oxygen vacancy near the interface of silicon (001) with HfSiO4 (interface 1: HfSiO4 on upper Si(001) face, distance into amorphous HfSiO4: 0.8 Å, nearest neighbors of site: 2 Si) was studied in HSE06 hybrid DFT (remark: one site in one model; one charge is only metastable; a nearby site is lower; a lower state of another sort isn't counted; this method missed its lab check), where its Et − Ev (+1/0), Si equals -0.60 eV, its EC − Et (+1/0, Si) equals 1.73 eV, its Fermi level above the amorphous HfSiO4 VBM at which charge states +1 and 0 have equal formation energy equals 2.18 eV and its depth of the (+1/0) defect level below the conduction band edge of amorphous HfSiO4 equals 3.72 eV.
Within HSE06 hybrid DFT, a regular Si-Si bond with added H and OH near the interface of SiO2 on Si(001) (model 3) (1.6 Å into the Si from interface 1) (remark: one site in one model; one charge is only metastable; a lower structure may be missing; its rebonding leaves an atom further out short of a bond; its depth differs with its charge; this method missed its lab check) is found to have an Et − Ev (+1/0), Si of -0.28 eV.
a single Si vacancy in the near-interface region of Si3N4 on (001)-oriented Si (3.8 Å into Si from interface 1, 4-fold Si-coordinated site) was studied in HISS (remark: one site in one model; the defect moves or rebonds away from this site; includes a wider rearrangement of the stack; the carrier is trapped on other atoms nearby; not converged with the cell's size; the same calculation in HSE06 missed its lab check), where its Et − Ev (+2/0), Si equals 0.16 eV.